Computed values

We ran vdW-DF on M-yttrium niobate (remark: doubtful) and found that its electron effective mass is 2.09 m_e.
When monoclinic B2 Ga1 N2 P1 in Cm, #8 is calculated with GLLB-SC, the electron effective mass is 0.75 m_e.